{"formula": "RbScTe2", "sg": "No. 166", "xc": "LDA", "remark": "doubtful: it includes the strain energy of another functional's geometry", "ΔH_f [eV atom⁻¹]": -1.25}
{"formula": "La2Ru2Ga2C", "sg": "C2/m", "xc": "PBEsol", "ΔH_f [eV atom⁻¹]": -0.50}
{"formula": "Ir2AlInO8", "sg": "No. 2", "xc": "LDA", "remark": "doubtful: it includes the strain energy of another functional's geometry", "ΔH_f [eV atom⁻¹]": -1.74}
{"formula": "Cr3MoB4", "sg": "Cm", "xc": "RPA@r²SCAN", "ΔH_f [eV atom⁻¹]": -0.46}
{"formula": "VAu3", "sg": "No. 129", "xc": "HSE06", "remark": "doubtful: it includes the strain energy of another functional's geometry", "ΔH_f [eV atom⁻¹]": 0.03}
{"formula": "Pt2PTe3", "sg": "No. 164", "xc": "HSE06", "remark": "doubtful: it includes the strain energy of another functional's geometry", "ΔH_f [eV atom⁻¹]": -0.39}
{"formula": "Li5CuSb2S8", "sg": "No. 1", "xc": "r2SCAN", "remark": "doubtful: it includes the strain energy of another functional's geometry", "ΔH_f [eV atom⁻¹]": -0.90}
{"formula": "MgGa", "sg": "No. 187", "xc": "PBEsol", "ΔH_f [eV atom⁻¹]": -0.09, "expt.": "MgGa (I41/a): formation enthalpy = -26 kJ/mol, or -0.13474 eV/atom (referred to solid Mg and solid Ga)"}